Simulation summary

- clean tungsten (110) surface, bis(cyclopentadienyl)dihydridomolybdenum adsorbed on a full inhibitor layer of aniline (bound by aniline → C6H6N* + ½ H2; 2.0 per nm²), supercell area of 1.48 nm²: r2SCAN+rVV10 minimum interatomic distance between H of the adsorbed molecule and W of the substrate surface 1.88 Å, minimum interatomic distance between Mo of the adsorbed molecule and W of the substrate surface 2.89 Å, precursor Mo height relative to the top of the undisturbed layer (highest heavy atom) 0.0 Å, net Bader charge of the adsorbed molecule -0.84 e